DFT results

* Ti5Si(10-10) in R32, 7.2 Å film: LDA DOS within ~0.2 eV of E_F 1.391 states/eV per atom
* Cu2CrS4 in P-42m, 2D sheet, 3 layers: HSE06 E_vac − E_CBM 4.8 eV
* La2ScPd4Si3 in C222, As atom occupying a Si lattice site (5-fold site), 1 in 9: r²SCAN substitutional energy -0.5 eV
* Hf6MnAs2 in P31m, neutral Mn antisite on the Hf site (14-fold site), 27-atom cell: HSE06 DOS within ~0.4 eV of E_F 0.422 states/eV per atom, spin polarisation near the Fermi level 4.53 %, cell spin magnetic moment 12.19 μB, largest atomic spin magnetic moment 3.828 μB
* B2 PdAl in Pm-3m: LDA DOS within ~0.4 eV of E_F 0.313 states/eV per atom
* Mg4Ir2GeSi(11-20) in P-6m2, 4.2 Å film: r²SCAN mean nearest-neighbour (NN) spacing 2.549 angstrom, film thickness measured between the outermost atomic centers 2.518 angstrom, minimum interatomic distance 2.252 angstrom
* Rb2AgCoCl6 in Fm-3m, Au atom occupying a Co lattice site, 1 in 4: HSE06 (remark: doubtful) computed largest eigenvalue gap in the neighborhood of the Fermi level 0.975 eV, cell spin magnetic moment 4 μB
* NbNi2 in P63/mmc, (10-10) surface, 4.1 Å film: BEEF-vdW electron work function 4.3 eV
* La3Cu2Sn2(100) in Immm, 10.9 Å film: LDA magnetic moment 0.0 Bohr magnetons per atom
* LaHCl2 in R3m, 2D sheet, 1 layer: r²SCAN+D3(BJ)-ATM+SOC E_vac − E_CBM 3.2 eV
* alpha-ZrSi in Pnma, (110) surface, 8.3 Å film: GGA-PBEsol electron work function 4.0 eV
* Mg3Pb3P2TeO14 in P321, F atom occupying an O lattice site (site 3 of 3), 1 in 28: r²SCAN+rVV10 substitutional energy 1.5 eV
* NbCo4Ag in F-43m, neutral H interstitial, 24-atom cell, from the pure elements: HSE06 (remark: doubtful: it includes the strain energy of another functional's geometry) defect formation energy -0.1 eV
* In3Al2P3Sb2(11-20) in R3m, 4.2 Å film: GGA-PBEsol computed minimum direct energy gap 1.628 eV
* CuGa3Al2O8 in Imm2, N atom occupying an O lattice site (next to 2 Al and 2 Ga), 1 in 16: r²SCAN+rVV10 substitutional energy 2.7 eV
* strontium orthovanadate in R-3m, Nb atom occupying a Sr lattice site (10-fold site), 1 in 6: GGA-PBEsol computed largest eigenvalue gap in the neighborhood of the Fermi level 2.536 eV, computed HOMO-LUMO energy gap ΔE_HL 0.000 eV [lab value: undoped Sr3V2O8 (rhombohedral, R-3m): optical gap 3.85 eV (fundamental absorption boundary, optical absorption)]
* NbRh in P4/mmm, Ti substituting for Nb, 1 in 16: r²SCAN DOS within ~0.4 eV of E_F 0.841 states/eV per atom
* gadolinium orthotantalate(010) in P2/c, 16.4 Å film: GGA-PBEsol mean nearest-neighbour (NN) spacing 1.968 angstrom, film thickness measured between the outermost atomic centers 15.52 angstrom, minimum interatomic distance 1.838 angstrom
* Mg3ScRu2Ir2Zn4 in Cm: r²SCAN E_form -0.3 eV/atom
* HfTi2C2N in I4mm, neutral C vacancy (next to 4 Hf and 2 Ti), 30-atom cell: optPBE-vdW DOS within ~0.4 eV of E_F 0.280 states/eV per atom
* Ag3PtF7 in Cm, neutral Pt self-interstitial, 33-atom cell, from the pure elements: BLYP (remark: doubtful: it includes the strain energy of another functional's geometry) defect formation energy 2.0 eV
* GeRhTe3 in R-3, 2D sheet, 1 layer: r²SCAN+D3(BJ) E_form -0.2 eV/atom
* Ti5Si3O in P63/mcm: GGA-PBEsol single-crystal elastic constant C33 312.5 GPa, single-crystal elastic constant C44 128.4 GPa, Poisson's ratio ν_H in the Hill approximation 0.210
* caesium chromium triiodide in Pbcn: HSEsol largest atomic spin magnetic moment 3.822 μB [lab value: CsCrI3 (β, Pbcn): ordered moment 3.16 μB (for Cr, 1.2 K, neutron diffraction)]